{"formula": "Mo(110) with no preadsorbed species", "case": "band of the twist of CH2 bonded to C and Ru (mixed with the rock of CH2 bonded to C and Ru; the higher in wavenumber of 2 such; one mode per cell) at the reacting site after the step Ru(dmbd)(CO)3 → Ru(dmbd)(CO)2* + CO* (dmbd = 2,3-dimethylbutadiene), 1.1 nm² per periodic cell", "xc": "r2SCAN+rVV10", "remark": "the product may have lower forms", "relative contribution of the named vibration to the band [%]": 68}